Calculated properties

Formula, Case, Functional, Remark, ¹⁰¹Ru A-tensor principal component (smallest in magnitude) [MHz], Principal component of the ruthenium-101 hyperfine interaction with the second-largest magnitude [MHz], Principal ¹⁰¹Ru hyperfine coupling constant (largest in magnitude) [MHz], Core-polarization part of the isotropic ¹⁰¹Ru hyperfine coupling [MHz]
β-SiC, "Ru_{Si} center, 3C polytype, charge +1, spin 1/2, about D2d symmetry, nucleus: Ru with 4 C at 1.96 Å, part of the defect and with the most spin", HSE, "transition-metal guests' couplings missed their lab check; the orbital term is left out, and may be large", -13.1, 75.8, 75.8, 18.7